Calculated properties

Crystal & Symmetry & System & Functional & Density of states within about 0.2 eV of the Fermi level [states/eV per atom] & Energy relative to the unstrained cell [meV/atom] & Mean in-plane stress, positive in tension [GPa] \\
\hline
TaPd7 & I4/mmm & +1.5% equibiaxial strain in (110) & r2SCAN & 0.414 & 7.199 & 4.920 \\